We ran r2SCAN+U on Mn2FeWO6 in P1 and found that its elastic constant (C44) is 44.4 GPa, its elastic constant (C55) is 52.8 GPa, its elastic constant (C66) is 61.1 GPa, its elastic constant (C14) is 3.3 GPa, its elastic constant (C15) is 12.0 GPa and its elastic constant (C16) is -1.1 GPa.

We ran r2SCAN meta-GGA on Ba2Sb2O7 in Imma and found that its elastic constant (C11) is 249 GPa, its elastic constant (C12) is 107 GPa, its elastic constant (C13) is 69.4 GPa, its elastic constant (C22) is 217 GPa, its elastic constant (C23) is 93.8 GPa and its elastic constant (C33) is 246 GPa.

When YScNi2Si4 in Amm2 is calculated with r2SCAN meta-GGA, the elastic constant (C44) is 69.2 GPa, the elastic constant (C55) is 82.0 GPa and the elastic constant (C66) is 72.9 GPa.

When MnTiO4 in P2/c is calculated with r2SCAN+U, the elastic constant (C46) is 12.8 GPa.